DFT results

## wurtzite gallium nitride in P6_3mc, Sr substituting for Ga, charge 0, spin 1/2, about Cs symmetry, nucleus: Ga with 4 N at 1.94 to 2.00 Å, 4.94 Å from the atom with the most spin
r²SCAN on HSE06 geometries results
nuclear quadrupole coupling constant (NQCC) of gallium-69: 9.76 MHz
integrated spin magnetization in the atom's Voronoi volume: 0.000 electrons

## clean monoclinic HfO2(001) slab, surface Hf atom (bonded to 4 O and 2 H; 0.8 Å below the adsorbate-free surface's top heavy atom) beside reacted Si2H6 (split into H5Si2 (on Hf and O) and H (on Hf)), θ = 0.95 nm⁻²
r²SCAN+rVV10 results
remark: the surface is metastable, as it has a lower form; other products may be lower
shortest Hf–O bond length: 1.91 angstrom
d_max(Hf–O): 2.12 angstrom
shortest Hf–H bond length: 1.97 angstrom
d_max(Hf–H): 2.18 angstrom

## amorphous In-Zn oxide (In:Zn = 1:1), O atom (neighbours Zn at 1.97 Å (which has 4 O), In at 2.22 Å (4 O), In at 2.26 Å (5 O), In at 2.30 Å (5 O); 4.16 Å from the defect) at an O vacancy holding one H (charge 0; as H on metal; the missing O was bonded to 3 In; nearest metals In at 2.0 Å, In at 2.3 Å, Zn at 2.8 Å, In at 2.8 Å and Zn at 3.2 Å)
HSE06 on r²SCAN geometries results
remark: not checked against measurements; a learned potential made the glass; it may ionize in a larger cell; this form is never the stable one in HSE06
¹⁷O isotropic hfcc: -110 MHz
smallest-magnitude principal component of the oxygen-17 hyperfine interaction: -97.0 MHz
intermediate-magnitude principal component of the oxygen-17 hyperfine interaction: -97.0 MHz
¹⁷O hyperfine tensor eigenvalue of greatest magnitude: -135 MHz

## (0001)-oriented α-Al2O3 with a hydroxylated surface, 15.3 bridge-bonded OH per nm², reaction O-H* + Mn(iPr-amd)2 → O-Mn(iPr-amd)* + HiPr-amd (first ligand exchange; iPr-amd = N,N'-diisopropylacetamidinato), 1.37 nm² supercell
r²SCAN+rVV10 results
remark: this method missed its lab check on barriers
overall activation energy, largest rise from any state to a later one, with desorption included: 1.05 eV

## α-cristobalite SiO2(101) surface with 4.9 single silanol groups per nm², band of the O-H stretch of weakly hydrogen-bonded OH bonded to Si (the higher in wavenumber of 2 such; 2 modes per cell) at the reacting site before the step O-SiMe3* + HfCl4 → O-HfCl3* + SiMe3Cl (earlier: SiMe3(NMe2) binds at O-H and loses NMe2 as HNMe2), 1.6 nm² surface cell
GGA-PBEsol results
remark: such values missed their lab check in r2SCAN+rVV10
intensity-weighted ⟨ν̃_harm⟩: 3574 cm^-1

## clean W(110), O atom (in CO; bonded to C, and to W of the surface) of the adsorbed product of the step Ni(CO)4 → Ni(CO)3* + CO*, θ = 0.88 nm⁻²
r²SCAN+rVV10 results
remark: the product may have lower forms
bonded O–C distance: 1.25 angstrom
d(O–W_surf): 2.26 angstrom
vertical distance above the highest heavy atom of the adsorbate-free surface: 2.2 angstrom

## amorphous gallium-zinc oxide (1:2 Ga:Zn), Zn atom (bonded to 4 O; 3.05 Å from the defect) at an O vacancy (charge 0; the missing O was bonded to 4 Zn; nearest metals Zn at 1.7 Å, Zn at 1.8 Å, Zn at 2.0 Å, Zn at 3.1 Å and Zn at 3.3 Å)
r²SCAN results
remark: not checked against measurements; a learned potential made the glass; with the core hole its sign may differ
initial-state ΔBE(Zn 1s) vs. the Zn mean in the defect-free film: -0.23 eV
initial-state chemical shift of the Zn 1s XPS binding energy from the same atom's defect-free value: -0.36 eV

## elementary step IrCl(CO)3* → IrCl(CO)2* + CO* on Ir(111) at an Si precoverage of 7.8 nm⁻², supercell area of 1.03 nm²
RPBE//rev-vdW-DF2 results
remark: a bond is so stretched that an adsorbate may be little more than its pieces; it may split as it lands; the barrier may be far too high, as the path may not begin at the reactant's lowest pose; only an estimate, as no saddle converged
intrinsic activation energy of the surface step, from the adsorbed reactant: 0.61 eV

## ordered Hf0.5Zr0.5O2 in Cmmm, Pt substituting for Zr, Δμ_i = 0 for all elements, relative to the elemental phases
HSE results
remark: a hybrid suits this metal reservoir poorly; not checked against measurements
formation energy for E_F in the middle of the band gap: 9.61 eV
ground-state defect charge for E_F − E_V = E_g/2: 0.00 e
ΔE_f(q = +2) with the Fermi energy at the VBM: 8.51 eV
ΔE_f(q = +1) with the Fermi energy at the VBM: 8.78 eV
ΔE_f(q = 0) with the Fermi energy at the VBM: 9.61 eV
ΔE_f(q = -1) with the Fermi energy at the VBM: 12.96 eV

## lanthanum interstitial in amorphous Ni50Ta50, optimized from starting points in the largest free-volume pockets, avg. over sites
RPBE on r²SCAN geometries results
remark: not checked against measurements; a learned potential made the glass
insertion energy relative to bulk La: 2.50 eV
dissolution energy at the saddle point of the lowest-barrier hop, relative to bulk La: 4.15 eV

## clean Ta(110), surface Ta atom (bonded to 10 Ta, and to 2 C and O of the adsorbate; level with the adsorbate-free surface's top heavy atom) beside the adsorbed product of the step W(CO)5* → W(CO)4* + CO* (earlier: W(CO)6 dissociates at its bond to CO), θ = 0.81 nm⁻²
RPBE ΔSCF on r²SCAN+rVV10 geometries results
remark: its lab check passed, but had no case like this; the product may have lower forms
Ta 4f7/2 binding energy (referenced to the Fermi level, calibrated to one measured line): 22.09 eV
ΔBE(Ta 4f7/2) vs. the substrate peak: 0.53 eV

## amorphous indium-gallium oxide (1:2 In:Ga), Ga atom (bonded to 4 O; to 5 O without the defect; 2.47 Å from the defect) at an O vacancy holding one H (charge -1; as H on metal; the missing O was bonded to 3 Ga; nearest metals Ga at 1.9 Å, Ga at 2.2 Å, Ga at 2.5 Å, Ga at 2.5 Å and Ga at 2.9 Å)
HSE06 on r²SCAN geometries results
remark: such values missed their lab check; a learned potential made the glass; metals trap two of the electrons, and in HSE06 such forms are almost never as stable as charge +1; includes a lasting rearrangement of the glass
⁷¹Ga quadrupole coupling constant (C_Q): 30.1 MHz

## hydroxylated bixbyite In2O3(111), with 3.4 bridging OH per nm², reaction OH* + NH3 → NH2* + H2O (surface group's replacement), 1.78 nm² cell
r²SCAN+rVV10 results
In-N bond length of the newly formed bond in the product: 2.31 angstrom

## Cl-terminated Si0.5Ge0.5(100)-(2×1) with one Cl per dimer atom, etch step H(g) → H (on the site's neighbour Si), with the surface's Si-Si parted (the first reaction of H• near the Ge-Si back bond of (*Ge)(*Si)(*SiCl)GeCl), near the site: one Si that starts bonded to Si at 2.35, Si at 2.37, Si at 2.38 and Ge at 2.41 Å, 1.22 nm² cell
RPBE//r²SCAN+rVV10 results
remark: not checked against measurements; one random arrangement of the alloy
binding energy of the reactant to the surface (negative if bound): 0.06 eV
ΔE (separated reactants → product): -0.83 eV

## Sc-O bond breaking by H2O in the water-solvated Sc(OH)F(H2O)-OSc(OH)2(H2O) cluster model of Sc2O3, 3 extra explicit H2O, pure water, hydrolysis reaction
ωB97M-V/SMD//B3LYP-D4 results
remark: this method missed its lab check; includes the metal's uptake of water; the metal may hold too few waters; forms with a further bridge, which can be much lower, were left out
G_rel of the reactant complex (RC) at 25 °C, with the infinitely separated reactants set to zero: -86.1 kJ mol⁻¹
free energy barrier to Sc–O bond breaking measured from the isolated reactants at 25 °C: -42.3 kJ mol⁻¹
G_rel of the product complex (25 °C, reference: infinitely separated reactants): -56.0 kJ mol⁻¹

## Ga_Hf near the a-HfO2/a-InGa3Zn2O8 interface, 5.8 Å from interface 2 in a-HfO2, coordinated by 7 O
HSE results
remark: one site in one model; a metastable level; the glass itself may hold the carrier; includes a wider rearrangement of the stack; this method missed its lab check; includes rebonding
total mass-weighted displacement, 0/-1: 9.5 amu^½ Å